Computed values

crystal  symmetry  case  theory  electron affinity [eV]
(101)-oriented La10S19 surface  P4_2/n, No. 86  half a layer of S termination above LaS, from the bulk band edges  HSE  3.88
(10-11)-oriented SrAg2Te2 surface  P-3m1, No. 164  Ag termination above Te, from the bulk band edges  HSE  2.96